Calculated properties

According to DFT-PBEsol, CaMgIn (space group P4/nmm) has an average volume per atom of 27.1 A^3/atom.
At the DFT-PBEsol level, ilmenite-type ZnGeO3 (-2.4% biaxial strain parallel to (0001)) shows an average volume per atom of 9.6 A^3/atom.